Calculated properties

formula	space group	case	theory	remark	¹¹⁹Sn isotropic hyperfine parameter [MHz]	A_dip(¹¹⁹Sn) (A∥ = A_iso + 2A_dip) [MHz]
rutile stannic oxide	P42/mnm, No. 136	Zn-vacancy pair (Zn_Sn–V_O), charge +1, spin 1/2, about Cs symmetry, nucleus: Sn with 6 O at 2.02 to 2.15 Å, 2.15 Å from the atom with the most spin	r²SCAN on HSE06 geometries	the isotropic part lacks core polarization	154	5.43